Formula & Symmetry & System & Functional & Remark & Formation energy [eV] \\
\hline
CdHgZnSe$_3$ & No. 156 & point defect V$_{\mathrm{Hg}}^{0}$ (site 1 of 2), 36-atom simulation cell, with respect to the elemental phases & MS-B86bl & doubtful: it includes the strain energy of another functional's geometry & 1.9 \\
NiAg$_2$CuO$_4$ & No. 10 & point defect V$_{\mathrm{Ni}}^{0}$, 32-atom simulation cell, with respect to the elemental phases & DFT-PBEsol & doubtful: this method may have relaxed the cell to another structure than the given one & 3.8 \\
manganese gallate & No. 82 & point defect V$_{\mathrm{O}}^{0}$, 35-atom simulation cell, with respect to the elemental phases & DFT-r2SCAN & - & 4.2 \\
MgRh$_2$ZnGa$_2$ & No. 164 & point defect Zn$_{\mathrm{Mg}}^{0}$, 36-atom simulation cell, with respect to the elemental phases & DFT-PBEsol & - & 0.6 \\
Al$_2$TaNbO$_8$ & No. 8 & point defect V$_{\mathrm{Al}}^{0}$ (site 1 of 2), 36-atom simulation cell, with respect to the elemental phases & DFT-HSE06 & - & 13.9 \\
Mg$_2$Pb$_2$SnS$_5$ & No. 160 & point defect V$_{\mathrm{Mg}}^{0}$ (site 1 of 2), 30-atom simulation cell, with respect to the elemental phases & SOGGA & doubtful: it includes the strain energy of another functional's geometry & 3.1 \\
ZrSnS$_2$Se$_2$ & No. 9 & point defect V$_{\mathrm{Se}}^{0}$ (next to 2 Sn and 1 Zr), 24-atom simulation cell, with respect to the elemental phases & DFT (LDA) & doubtful: it includes the strain energy of another functional's geometry & 0.9 \\
In$_2$Ga$_2$PAs$_3$ & No. 5 & point defect V$_{\mathrm{Ga}}^{0}$, 32-atom simulation cell, with respect to the elemental phases & MACE-MPA-0+D3(BJ) (machine-learned potential) & - & 2.5 \\
Hf$_4$Co$_7$Ge$_3$Si$_3$ & No. 160 & point defect Co$_{\mathrm{Ge}}^{0}$, 34-atom simulation cell, with respect to the elemental phases & DFT-PBEsol & - & 1.6 \\
Ca$_3$Mg$_4$ & No. 176 & point defect Ca$_{\mathrm{i}}^{0}$, 28-atom supercell, Mg-rich conditions & PET-OMat-S (machine-learned potential) & - & 1.1 \\
monoclinic lutetium(III) oxide & No. 12 & point defect Li$_{\mathrm{i}}^{0}$, 30-atom supercell, Lu-rich conditions & DFT-HSE06 & doubtful: it includes the strain energy of another functional's geometry & 2.6 \\
Mg$_2$Sc$_3$Ni$_3$ & No. 193 & point defect V$_{\mathrm{Mg}}^{0}$, 32-atom simulation cell, with respect to the elemental phases & DFT (LDA) & doubtful: it includes the strain energy of another functional's geometry & 1.8 \\
Zr$_7$C$_2$N$_5$ & No. 12 & point defect V$_{\mathrm{N}}^{0}$ (site 1 of 3), 42-atom simulation cell, with respect to the elemental phases & DFT-PBEsol & - & 3.3 \\
ScPd$_{14}$Zn & No. 123 & point defect V$_{\mathrm{Pd}}^{0}$ (site 3 of 5), 32-atom simulation cell, with respect to the elemental phases & DFT-r2SCAN & - & 1.5 \\
Ti$_6$PtTe$_2$ & No. 189 & point defect V$_{\mathrm{Ti}}^{0}$ (11-fold site), 27-atom simulation cell, with respect to the elemental phases & DFT-HSE06 & doubtful: it includes the strain energy of another functional's geometry & 1.5 \\
Ga$_6$AlN$_7$ & No. 8 & point defect Ga$_{\mathrm{N}}^{0}$ (site 2 of 7), 28-atom simulation cell, with respect to the elemental phases & r²SCAN+D3(BJ)-ATM & - & 7.2 \\
Ti$_2$Ta$_2$Co & No. 139 & point defect Ti$_{\mathrm{Ta}}^{0}$, 25-atom simulation cell, with respect to the elemental phases & SOGGA & doubtful: it includes the strain energy of another functional's geometry & 0.0 \\
MoIrSi & No. 62 & point defect V$_{\mathrm{Ir}}^{0}$, 24-atom simulation cell, with respect to the elemental phases & MACE-MPA-0 (machine-learned potential) & - & 2.1 \\
Ga$_5$N$_4$As & No. 160 & point defect V$_{\mathrm{Ga}}^{0}$ (site 5 of 5), 30-atom simulation cell, with respect to the elemental phases & DFT (LDA) & doubtful: it includes the strain energy of another functional's geometry & 3.9 \\
Cs$_2$IrPdO$_6$ & No. 164 & point defect H$_{\mathrm{i}}^{0}$, 30-atom simulation cell, with respect to the elemental phases & DFT-r2SCAN & not the ground state & -0.9 \\
Nb$_5$MoC$_3$N$_3$ & No. 156 & point defect V$_{\mathrm{N}}^{0}$ (site 1 of 3), 48-atom simulation cell, with respect to the elemental phases & DFT-r2SCAN & - & 2.5 \\
Sr3Ca3As4P2 & P-62m & neutral P-on-As antisite, 36-atom cell, from the pure elements & rSCAN & doubtful: it includes the strain energy of another functional's geometry & 0.1 \\
La$_2$Zn$_4$GaAl$_3$ & No. 115 & point defect V$_{\mathrm{Al}}^{0}$ (5-fold site), 30-atom simulation cell, with respect to the elemental phases & DFT-r2SCAN & - & 1.7 \\
LaHfNO$_2$ & No. 24 & point defect V$_{\mathrm{Hf}}^{0}$, 30-atom simulation cell, with respect to the elemental phases & r²SCAN+D3(BJ) & doubtful: it includes the strain energy of another functional's geometry & 13.1 \\